1. Os3O8 (space group Cmmm): r2SCAN meta-GGA volume per atom 13 Å^3/atom
2. SnIn2ZnN4 (space group Pmn21), gap: HSE06, wavelength: 193, period: 100, width: 30, height: 150: an index that was given by hand (remark: with an index that was given by hand) WGP transmittance at 193 nm 28 %, optical constant n of the film at a wavelength of 193 nm 2.21, film k at 193 nm 1.17